First-principles data

PBEsol predicts that Cu2GeAs2 [I-42d] (on the lattice of Cu2GeP2) has a mean density of states in a window of roughly ±0.2 eV centred on E_F of 0.054 states/eV per atom.

SG4 gives Nb2NiSb [P21/m] (on the lattice of Nb2NiAs) a mean density of states in a window of roughly ±0.2 eV centred on E_F of 0.613 states/eV per atom.

GFN1-xTB (tight binding) gives C3Si7 [Cm] (biaxial ε_∥ = +2.4%, (001) plane) a mean density of states in a window of roughly ±0.2 eV centred on E_F of 0.040 states/eV per atom, an E_strain of 13.03 meV per atom and a mean in-plane stress (negative in compression) of 5.767 GPa.

BEEF-vdW gives TiNb3Ga4 [Pmm2] (biaxial ε_∥ = +3%, (001) plane) a mean density of states in a window of roughly ±0.2 eV centred on E_F of 0.483 states/eV per atom.

WC gives Pd3Co [P63/mmc] a mean density of states in a window of roughly ±0.2 eV centred on E_F of 1.409 states/eV per atom, a near-E_F spin polarization of -72.64 % and a maximum local spin moment of 2.147 Bohr magnetons. As measured, Pd3Co (phase not stated) has an ordered moment of 2 μB (for Co, neutron diffraction).

PBEsol predicts that Ta2Cr3C2N3 [P3m1] (-2.25% equibiaxial strain in (0001), other strain components zero) has a mean density of states in a window of roughly ±0.2 eV centred on E_F of 0.220 states/eV per atom, an E_strain of 25.30 meV per atom and a mean in-plane stress (negative in compression) of -20.37 GPa.

PBEsol+SOC gives Ru2Pd3Pt3 [C222] a mean density of states in a window of roughly ±0.2 eV centred on E_F of 1.322 states/eV per atom.

MS-PBEl predicts that FeNi6Zn [P4/mmm] has a mean density of states in a window of roughly ±0.2 eV centred on E_F of 0.485 states/eV per atom, a near-E_F spin polarization of -27.98 % and a maximum local spin moment of 2.995 Bohr magnetons.

r2SCAN gives TiRu2Al5 [Pmmm] a mean density of states in a window of roughly ±0.2 eV centred on E_F of 0.298 states/eV per atom.

HSE06 gives PdIn2SnO6 [R3] a mean density of states in a window of roughly ±0.2 eV centred on E_F of 0.532 states/eV per atom.

WC gives CdScBi [P4/nmm] a mean density of states in a window of roughly ±0.2 eV centred on E_F of 0.512 states/eV per atom.

HSE06 predicts that PtPd2Zn6 [C2/m] (biaxial ε_∥ = -2.25%, (001) plane) has a mean density of states in a window of roughly ±0.2 eV centred on E_F of 0.218 states/eV per atom, an E_strain of 4.573 meV per atom and a mean in-plane stress (negative in compression) of -2.127 GPa.

PBEsol predicts that VTa2SiC4 [R3m] (at the lattice parameters of ZrTa2SiC4) has a mean density of states in a window of roughly ±0.2 eV centred on E_F of 0.431 states/eV per atom.

PBEsol gives HfZrVN2 [Cm] a mean density of states in a window of roughly ±0.2 eV centred on E_F of 0.407 states/eV per atom.

OFR2 predicts that CoPdNi6 [P-6m2] has a mean density of states in a window of roughly ±0.2 eV centred on E_F of 1.661 states/eV per atom, a near-E_F spin polarization of -79.97 % and a maximum local spin moment of 1.865 Bohr magnetons.

HSE06 gives MnPt4Zn3 [Pmmm] a mean density of states in a window of roughly ±0.2 eV centred on E_F of 0.177 states/eV per atom, a near-E_F spin polarization of -8.63 % and a maximum local spin moment of 4.393 Bohr magnetons.